r2SCAN+rVV10 predicts that an I atom (bonded to Al of the surface) of reacted HI (split into I (on Al) and H (on O)) on pristine α-Al₂O₃(0001) (coverage 0.73 × 10¹⁴ cm⁻²) (remark: other products may be lower) has a distance from adsorbate I to the bonded surface Al atom of 2.52 Å and a vertical position with respect to the top non-H surface atom prior to adsorption of 3.0 Å.